Computed values

Formula	Case	Functional	Remark	Result
clean TiN(100)	reaction [CH3O]* + Hf(NMe2)4 → NMe2* + [CH3O]Hf(NMe2)3 (Hf(NMe2)4 = tetrakis(dimethylamido)hafnium) at a full inhibitor layer of trimethoxy(propyl)silane (bound by Si(nPr)(OMe)3 → SiC5H13O2* + CH3O*; 1.7 per nm²), lateral cell area: 1.78 nm²	rev-vdW-DF2//r²SCAN+rVV10	not checked against measurements; other bonds change too; the separated products may be too high	reaction energy including product desorption, relative to the separated reactants 0.65 eV
EtNH2 adsorbed on bare Rh(111)	intact molecule, surface coverage 1.01 nm^-2	rev-vdW-DF2	-	closest bonding distance of adsorbate N to surface Rh 2.15 Å
polar Pca2₁ Hf0.5Zr0.5O2 with cation-site fractions of 6.25% Lu and 6.25% Ta	zero external stress, single Hf14Zr14Lu2Ta2O64 SQS cell, concerted ferroelectric switching via tetragonal geometry	DFT-r2SCAN	the same calculation in r2SCAN+rVV10 missed its lab check; real films switch at far lower fields	intrinsic coercive field from the maximum slope of the switching path, forward 14.6 MV/cm; intrinsic coercive field from the maximum slope of the switching path, backward 12.6 MV/cm
wurtzite GaN	Na-for-Ga substitution (Na_Ga), charge -1, spin 1/2, about Cs symmetry, nucleus: Na with 4 N at 2.19 to 2.26 Å, part of the defect, 2.26 Å from the atom with the most spin	DFT-HSE06	the isotropic part lacks core polarization	smallest-magnitude principal value of the ²³Na hyperfine tensor 13.4 MHz; A(²³Na) principal component of intermediate magnitude -18.6 MHz; principal component of the sodium-23 hyperfine interaction with the greatest magnitude -18.6 MHz
EtNH2 adsorbed on Si(100)-(2×1), with one Cl on each dimer atom	coverage 0.85 per nm², intact	r²SCAN+rVV10	-	closest bonding distance of adsorbate N to surface Si 1.95 Å; min. d(H···Cl), H-bond with the adsorbed molecule's N-H as the donor 2.47 Å; largest change in carbon-nitrogen bond length on adsorption 0.034 Å; largest change in carbon-hydrogen bond length on adsorption -0.013 Å; largest change in nitrogen-hydrogen bond length on adsorption 0.010 Å
amorphous SiO2 surface bearing 4.1 OH groups per nm²	reaction O-[C3H9Si]* + RuCpEt(CO)2 → O-Ru(C5H5)(CO)2* + [C3H9Si]Et (RuCpEt(CO)2 = dicarbonyl(cyclopentadienyl)(ethyl)ruthenium) at a full inhibitor layer of (dimethylamino)trimethylsilane (bound by SiMe3(NMe2) + H* → SiC3H9* + C2H7N; 2.8 per nm²), supercell area 1.45 nm², p_gas = 10 Pa	transition-state theory on HSE06-D3(BJ)//r²SCAN+rVV10	not checked against measurements; from a constrained structure, not a true saddle; one patch of a glass that a learned potential made; the slab has a lower form; with estimated vibrations	log10 of the forward rate constant from the adsorbed state (s⁻¹) at 250 °C -25.7
the reaction NHNH* → NHN* + H* on Mo(110)	-	optB88-vdW//rev-vdW-DF2	not checked against measurements	reaction energy at infinite separation of the adsorbed species -0.47 eV
gaseous MoCl4(NEtMe)	name: tetrachloro(ethylmethylamido)molybdenum	ωB97X-D3(BJ)	-	shortest Mo–Cl bond length (central atom to ligand) 2.252 Å; largest Mo–Cl separation between centre and ligand 2.332 Å; Mo–N distance 1.824 Å; smallest chlorine–molybdenum–chlorine angle 87 °; maximum Cl-Mo-Cl angle 170 °; smallest angle subtended at molybdenum by its chlorine and nitrogen neighbours 94 °
conversion of aqueous [Ni(H2O)6]²⁺ to [Ni(C2H4NO2)(H2O)4]⁺ with uptake of one C2H4NO2⁻ and loss of 2 H2O	ligand, in any protonation state: acetohydroxamate	ωB97M-V/SMD//B3LYP-D4 with no outer waters	this method missed its lab check; the method's mean absolute error on like measurements is 8.1 log units; a structure keeps a stray imaginary mode	common logarithm of the equilibrium binding constant at 25 °C 17.3; standard Gibbs free energy of reaction at 25 °C -98.9 kJ mol⁻¹
an extra Na atom in amorphous ZrO2	charge +1, mean over cells' lowest sites	DFT-r2SCAN	a learned potential made the glass	QB(Na) 0.87 e; total magnetic moment 0 μB
surface dissociation step CH3OH* + * → CH2OH* + H* on Al/Sc-terminated Al3Sc(111)	-	harmonic transition-state theory on optB88-vdW//rev-vdW-DF2	the same calculation in rev-vdW-DF2 missed its lab check on barriers	log₁₀ of the forward rate constant kf (s⁻¹) at 200 °C -2.3; log₁₀ of the forward rate constant kf (s⁻¹) at 300 °C 0.2; log₁₀ of the forward rate constant kf (s⁻¹) at 400 °C 2.0; log10 kb (s⁻¹ per site, unit coverages) at 300 °C 1.4; reactive sticking coefficient at 300 °C (log10) -7.8
a-Al2SiO5	one He atom, most stable site in a single supercell, center 2.55 Å from the nearest unperturbed host atom, shortest guest–host distance d(He–O) = 2.58 Å, static	r²SCAN+rVV10	a learned potential made the glass	maximum guest harmonic frequency in the frozen-host approximation 290 cm⁻¹; harmonic wavenumber ν̃ of the 2nd highest guest mode in a rigid glass matrix 210 cm⁻¹; 3rd highest harmonic normal-mode frequency of the gas species with the glass network fixed 150 cm⁻¹